optB88-vdW//rev-vdW-DF2 predicts that CH3CCH* → CH3CC* + H* on the Mo/N-terminated β-Mo2N(001) surface (remark: the same calculation in rev-vdW-DF2 missed its lab check) has a barrier height from the adsorbed reactant to the transition state of 0.44 eV and a transition-state energy referenced to the vapour-phase reactant of -2.24 eV.